Crystal; Case; Theory; Remark; Result
elementary step SiCl3I* + * → SiCl3* + I* on CoSi2(111) with Si termination; -; r²SCAN+rVV10//rev-vdW-DF2; the same calculation in rev-vdW-DF2 missed its lab check; "forward activation barrier from the adsorbed reactant 0.48 eV; TS energy vs. gas-phase reactant -0.02 eV"
formation of CHCHC* and adsorbed atomic carbon from CCHCHC* on iridium (111) precovered with O at an areal density of 3.9 at./nm²; lateral cell area: 1.03 nm²; optB88-vdW//rev-vdW-DF2; the same calculation in rev-vdW-DF2 missed its lab check on clean surfaces' barriers; "forward activation barrier from the adsorbed reactant 1.72 eV; reverse reaction barrier with respect to separately adsorbed products 0.86 eV; ΔΔE_TS (covered − clean, each vs. gas phase) 0.52 eV"
the reaction SiCl2I2* → SiClI2* + Cl* on Mo/Si-terminated tetragonal MoSi2(110); -; r²SCAN+rVV10//rev-vdW-DF2; the same calculation in rev-vdW-DF2 missed its lab check; "forward activation barrier from the adsorbed reactant 0.32 eV; TS energy vs. gas-phase reactant -2.30 eV"
HF* → F* + H* on Si-terminated Mo3Si(110); -; r²SCAN+rVV10//rev-vdW-DF2; the same calculation in rev-vdW-DF2 missed its lab check; "forward activation barrier from the adsorbed reactant 0.40 eV; TS energy vs. gas-phase reactant 0.09 eV"
the reaction SiH* → H* + Si* on Si-terminated TiSi(210) (axes b < c < a); -; RPBE//rev-vdW-DF2; -; forward activation barrier from the adsorbed reactant 0.32 eV
loss of CH3* from Al(CH3)* to leave Al* on the Ru(10-11) facet; -; optB88-vdW//rev-vdW-DF2; the same calculation in rev-vdW-DF2 missed its lab check; forward activation barrier from the adsorbed reactant 0.66 eV
reaction MoO2(acac)* → MoO(acac)* + O* on Mo(111); acac: acetylacetonate; RPBE//rev-vdW-DF2; -; forward activation barrier from the adsorbed reactant 0.69 eV
scission of surface-bound Al(CH3)3F into surface-bound Al(CH3)2F and CH3 on Rh(111); -; rev-vdW-DF2; "this method missed its lab check; a bond is so stretched that an adsorbate may be little more than its pieces; a pose with a barely broken bond is lower; the path may not begin at the reactant's pose; DFT didn't follow the whole path"; forward activation barrier from the adsorbed reactant 0.13 eV